- Cu3Si [Pmmn, No. 59], Ni-on-Cu substitution (site 1 of 2), 1/24 substitution: PET-OMat-S (machine-learned potential) substitution energy -0.5 eV
- argutite (GeO2), Br-on-O substitution, 1/16 substitution: DFT (r2SCAN) substitution energy 7.4 eV
- 8H-SZn, Bi-on-S substitution (site 1 of 4), 1/32 substitution: r²SCAN+rVV10 substitution energy 4.1 eV
- Sc8CAs3S3 [R-3m], P substituting for As, 1 in 6: PET-OMat-S (machine-learned potential) substitution energy -0.4 eV
- Hg6S5Te [C2, No. 5], Cl-on-S substitution (site 3 of 3), 1/15 substitution: HSE06+D3(BJ) (remark: doubtful: it includes the strain energy of another functional's geometry) substitution energy 0.6 eV
- ilmenite O3SnZn, Mn-on-Sn substitution, 1/8 substitution: r²SCAN+rVV10 substitution energy -0.5 eV
- GeNi2Pt2Si [P4mm, No. 99], Co-on-Ni substitution, 1/8 substitution: OFR2 (remark: doubtful: it includes the strain energy of another functional's geometry) substitution energy 0.2 eV
- Zr2PtNi2 [P4/mbm], Au substituting for Pt, 1 in 6: DFT (PBEsol) substitution energy 0.6 eV
- Al5As3Sb2 [Cm], Sn substituting for Sb (site 1 of 2), 1 in 6: hybrid DFT (HSE06) (remark: doubtful: it includes the strain energy of another functional's geometry) substitution energy 1.6 eV
- Al8CaMg3 [P3m1, No. 156], Sn-on-Al substitution (site 4 of 4), 1/24 substitution: hybrid DFT (HSE06) (remark: doubtful: it includes the strain energy of another functional's geometry) substitution energy 0.3 eV
- GaNTi2 MAX phase, Au-on-Ga substitution, 1/8 substitution: MS1 (remark: doubtful: it includes the strain energy of another functional's geometry) substitution energy 0.2 eV
- Heusler Co2MnGa [Fm-3m], Mo substituting for Mn, 1 in 8: PET-OMat-S (machine-learned potential) substitution energy 0.3 eV
- CrGa2Nb6 [P31m, No. 157], Cd-on-Ga substitution, 1/6 substitution: DFT (r2SCAN) substitution energy 2.2 eV
- AlGa3P2Sb2 [C2, No. 5], Se-on-P substitution, 1/8 substitution: DFT (r2SCAN) (remark: doubtful) substitution energy 0.7 eV
- layered LiO2Rh, Cd-on-Li substitution, 1/13 substitution: DFT (r2SCAN) (remark: doubtful) substitution energy 4.0 eV
- HP2-S2Si, W-on-Si substitution (site 1 of 3), 1/12 substitution: PET-OMat-S (machine-learned potential) substitution energy 2.1 eV
- C11b AlCr2 [I4/mmm, No. 139], Ag-on-Cr substitution, 1/18 substitution: DFT (PBEsol) substitution energy 1.4 eV
- Ba2Nb5O9 [P4/mmm], K substituting for Ba, 1 in 4: vdW-DF-C09 (remark: doubtful: it includes the strain energy of another functional's geometry) substitution energy 1.9 eV
- Mo3Ta2 [I4/mmm, No. 139], Re-on-Mo substitution (14-fold site), 1/15 substitution: hybrid DFT (HSE06) (remark: doubtful: it includes the strain energy of another functional's geometry) substitution energy -0.6 eV
- F6HgNaRb2 [Fm-3m, No. 225], Cd-on-Hg substitution, 1/4 substitution: hybrid DFT (HSE06) (remark: doubtful: it includes the strain energy of another functional's geometry) substitution energy -2.7 eV
- BiLaTeY [R3m, No. 160], Br-on-Te substitution, 1/7 substitution: optB88-vdW (remark: doubtful: it includes the strain energy of another functional's geometry) substitution energy 0.4 eV
- BH4Na [P4_2/nmc, No. 137], Zn-on-B substitution, 1/8 substitution: AM05 (remark: doubtful: it includes the strain energy of another functional's geometry) substitution energy 4.3 eV
- Hg10SSeTe8 [P1], Sb substituting for Te (site 7 of 8), 1 in 16: r²SCAN+D4 (remark: doubtful: it includes the strain energy of another functional's geometry) substitution energy 0.9 eV
- AgCo2Sc5 [Fmmm, No. 69], Cd-on-Ag substitution, 1/4 substitution: SevenNet-0 (machine-learned potential) substitution energy 0.1 eV
- B2Ru [Pmmn, No. 59], Sb-on-Ru substitution, 1/8 substitution: DFT (r2SCAN) substitution energy 6.8 eV
- NbSi2Ti2 [P4/mbm, No. 127], Zr-on-Ti substitution, 1/12 substitution: DFT (r2SCAN) substitution energy 0.0 eV
- ζ′-Au5Sn, Li-on-Au substitution (next to 10 Au and 2 Sn), 1/20 substitution: SOGGA (remark: doubtful: it includes the strain energy of another functional's geometry) substitution energy -1.2 eV
- MgAl2O4 spinel [Fd-3m], Mn substituting for Al, 1 in 16: DFT (PBEsol) substitution energy 4.1 eV
- Al3Ni [Pnma, No. 62], Si-on-Ni substitution, 1/8 substitution: hybrid DFT (HSE06) (remark: doubtful) substitution energy 2.6 eV
- CaInMg [I4/mmm, No. 139], Cd-on-Mg substitution, 1/10 substitution: hybrid DFT (HSE06) substitution energy -0.1 eV
- F8LiNaY2 [Cmcm, No. 63], Cl-on-F substitution (next to 1 Na and 2 Y), 1/16 substitution: MS0 (remark: doubtful: it includes the strain energy of another functional's geometry) substitution energy 2.7 eV
- Nb3Ni [Pm-3n, No. 223], Pt-on-Ni substitution, 1/8 substitution: DFT-LDA (remark: doubtful: it includes the strain energy of another functional's geometry) substitution energy -1.4 eV